DFT results

1. barium indium phosphide (BaInP), slab cut parallel to the (100) plane, about 8 Å thick (on the ordered crystal's own axes): r²SCAN (remark: doubtful) density of states within about 0.2 eV of the Fermi level 0.331 states/eV per atom
2. cadmium mercury zinc telluride (CdHg₂ZnTe₄) in No. 115, neutral Cd-on-Zn antisite defect (CdZn), 32-atom cell, from the pure elements: HSE06 defect formation energy 0.01 eV
3. Zr4TiZn5 in P4/mmm, (110) surface, 9.2 Å film: r2SCAN+D3(BJ)-ATM surface energy 2.06 J/m2
4. RbAu3Si in R3: r2SCANh (remark: doubtful) calculated widest gap near the Fermi level 0.438 eV, calculated gap between filled and empty levels 0.438 eV
5. Rb₂MgCl₂I₂ in No. 139, (100) slab, 12.7 Å film: HISS+SOC calculated band gap 4.40 eV
6. barium strontium magnesium arsenide (BaSr₂Mg₂As₄) in No. 12: PBEsol+D3(BJ) (remark: doubtful: it includes the strain energy of another functional's geometry) energy of formation -0.97 eV/atom
7. tantalum molybdenum nitride (TaMo₂N₃) in No. 162: GAM density of states within about 0.4 eV of the Fermi level 0.450 states/eV per atom
8. Ag-Cu compound Ag₃Cu in No. 194: r²SCAN volume 16.0 Å³/atom
9. HgGa4Sb4Te in R3m, (11-20) surface, 6.5 Å film: PBEsol ionization energy 4.71 eV
10. HfNi2As2 in P-3m1, (11-20) surface, 5.9 Å film: r²SCAN work function 4.61 eV
11. Zr-Ru-Fe compound Zr₃RuFe₂ in No. 123: r²SCAN (remark: doubtful) energy of formation -0.26 eV/atom
12. InAlGa2SbAs3 in Pmm2: r²SCAN energy of mixing from InAl3SbAs3 and InGa3SbAs3 in the Pmm2 structure 10.37 meV/atom
13. iron nitride (Fe₃N₂) in No. 62, (100) slab, 5.7 Å film: HSE06 net moment 1.77 μB/atom
14. Rb2GeClBr3 in Immm, (100) surface, 7.8 Å film: HSE06 calculated band gap 2.31 eV
15. NaZn2AlSeS3 in Cm: optB88-vdW volume 22.3 Å³/atom
16. WMo₂S₅Te in No. 156, As dopant on a Te site (AsTe), 1 in 7: LDA (remark: doubtful) net spin moment of the cell 0.276 μB, largest spin moment on one atom 0.018 μB